1. CsKY$_{2}$Cd$_{2}$N$_{4}$ (space group I-42m): DFT (PBEsol) isotropic shear modulus μ (Hill approximation) 16.78 GPa, Young's modulus (Voigt–Reuss–Hill average) 44.59 GPa, highest Γ-point phonon frequency of the simulation cell 539.9 cm⁻¹, alloy formation enthalpy from the P-4m2 parent compounds CsYCdN$_{2}$ and KYCdN$_{2}$ 4.735 meV per atom, ν$_{H}$ 0.329